Aea2 Si2CN4(100) on Fm-3m Ir(111)
functional: r²SCAN+rVV10
remark: this method missed its lab check
static ε_zz of the film (z along the normal): 5.12

F-43m BN(110) on Fm-3m Ag(110)
functional: r²SCAN+rVV10
remark: this method missed its lab check
static ε_zz of the film (z along the normal): 7.13

P4/nmm BiOCl(001) on P42/mnm RuO2(110)
functional: r²SCAN+rVV10
remark: this method missed its lab check
static ε_zz of the film (z along the normal): 11.8

cubic Ir(111) with a triclinic HfZrO4(110) overlayer
functional: r²SCAN+rVV10
remark: this method missed its lab check
static ε_zz of the film (z along the normal): 19.8

cubic VN(100) with an orthorhombic CaZrO3(010) overlayer
functional: r²SCAN+rVV10
remark: it rests on a soft mode; this method missed its lab check
static ε_zz of the film (z along the normal): 47.3

P63mc AlN(11-20) on Fm-3m Ni(110)
functional: r²SCAN+rVV10
remark: this method missed its lab check
static ε_zz of the film (z along the normal): 7.86

Fm-3m SrF2(111) on Fm-3m VN(100)
functional: r²SCAN+rVV10
remark: this method missed its lab check
static ε_zz of the film (z along the normal): 6.39

tetragonal Mo2N(101) with a rhombohedral YOF(01-12) overlayer, which rearranged
functional: r²SCAN+rVV10
remark: this method missed its lab check
static ε_zz of the film (z along the normal): 12.1

cubic FeCo(110) with an orthorhombic ScAlN2(110) overlayer
functional: r²SCAN+rVV10
remark: this method missed its lab check
static ε_zz of the film (z along the normal): 10.3

fcc Cu(100) with a cubic MgAl2O4(100) overlayer
functional: r²SCAN+rVV10
remark: this method missed its lab check
static ε_zz of the film (z along the normal): 7.97

face-centered cubic Ag(110) with an orthorhombic LaYO3(100) overlayer
functional: r²SCAN+rVV10
remark: this method missed its lab check
static ε_zz of the film (z along the normal): 27.2

hexagonal Co(0001) with a rhombohedral YOF(0001) overlayer
functional: r²SCAN+rVV10
remark: this method missed its lab check
static ε_zz of the film (z along the normal): 11.3

Pnma LaScO3(100) on Fm-3m Ir(100)
functional: r²SCAN+rVV10
remark: this method missed its lab check
static ε_zz of the film (z along the normal): 27.9

rutile-type RuO2(100) with a cubic C(110) overlayer, which rearranged
functional: r²SCAN+rVV10
remark: this method missed its lab check
static ε_zz of the film (z along the normal): 5.91

fcc Cu(110) with a tetragonal MgF2(100) overlayer
functional: r²SCAN+rVV10
remark: this method missed its lab check
static ε_zz of the film (z along the normal): 5.38

cubic TaN(100) with an orthorhombic AlGaN2(010) overlayer
functional: r²SCAN+rVV10
remark: this method missed its lab check
static ε_zz of the film (z along the normal): 8.76

P63/mmc BN(0001) on monolayer GaSe
functional: r²SCAN+rVV10
remark: this method missed its lab check
static ε_zz of the film (z along the normal): 3.26

cubic RuAl(111) with a cubic BaF2(111) overlayer
functional: r²SCAN+rVV10
remark: this method missed its lab check
static ε_zz of the film (z along the normal): 7.40

hexagonal WC(11-20) with a trigonal SiO2(10-10) overlayer
functional: r²SCAN+rVV10
remark: this method missed its lab check
static ε_zz of the film (z along the normal): 4.60

tetragonal WSi2(001) with an orthorhombic AlGaN2(010) overlayer
functional: r²SCAN+rVV10
remark: this method missed its lab check
static ε_zz of the film (z along the normal): 8.76

body-centered cubic Nb(100) with a monoclinic ZrO2(11-1) overlayer
functional: r²SCAN+rVV10
remark: this method missed its lab check
static ε_zz of the film (z along the normal): 19.4

I-42d SiO2(100) on P63/mmc Ti(0001)
functional: r²SCAN+rVV10
remark: this method missed its lab check
static ε_zz of the film (z along the normal): 3.78

α-Al(110) with a trigonal Si3N4(10-10) overlayer, which rearranged
functional: r²SCAN+rVV10
remark: this method missed its lab check
static ε_zz of the film (z along the normal): 7.84

Pm-3m LaAlO3(110), distorted by relaxation, on Fm-3m Rh(110)
functional: r²SCAN+rVV10
remark: this method missed its lab check
static ε_zz of the film (z along the normal): 29.7

face-centered cubic Pd(110) with a cubic CaF2(110) overlayer
functional: r²SCAN+rVV10
remark: this method missed its lab check
static ε_zz of the film (z along the normal): 6.92

cubic ZrN(100) with an orthorhombic AlGaN2(010) overlayer
functional: r²SCAN+rVV10
remark: this method missed its lab check
static ε_zz of the film (z along the normal): 8.77

I41/amd HfSiO4(101) on monolayer MoS2
functional: r²SCAN+rVV10
remark: this method missed its lab check
static ε_zz of the film (z along the normal): 11.5

face-centered cubic Rh(100) with a tetragonal LaOF(001) overlayer
functional: r²SCAN+rVV10
remark: this method missed its lab check
static ε_zz of the film (z along the normal): 10.7

α-Al(111) with a cubic C(111) overlayer
functional: r²SCAN+rVV10
remark: this method missed its lab check
static ε_zz of the film (z along the normal): 5.83

Pmc21 AlGaN2(010) on Fm-3m HfN(100)
functional: r²SCAN+rVV10
remark: this method missed its lab check
static ε_zz of the film (z along the normal): 8.76

Fm-3m BaF2(111) on Fm-3m Pd(111)
functional: r²SCAN+rVV10
remark: this method missed its lab check
static ε_zz of the film (z along the normal): 7.40

Fd-3m MgAl2O4(100) on P4/mmm TiAl(110)
functional: r²SCAN+rVV10
remark: this method missed its lab check
static ε_zz of the film (z along the normal): 7.96